First-principles data

NbSn2SSe5 (#156), at 3 GPa by HSE06+D3(BJ) => N(E) within ~0.2 eV of EF 0.189 states/eV per atom
In2GaAlN4 (#38), +1% uniaxial strain along [100] by hybrid DFT (HSE06) => cell length a 3.347 angstrom, b-axis length 6.634 angstrom, unit-cell edge length c 9.420 angstrom, D_calc 6.072 g cm⁻³, mean nearest-neighbour (NN) spacing 1.985 angstrom, d_min(Ga–first shell) 1.967 angstrom